Simulation summary

WC gives monoclinic Al2 As2 Cs2 S1 [C2/m, #12] a volume per atom of 28.8 Å³/atom.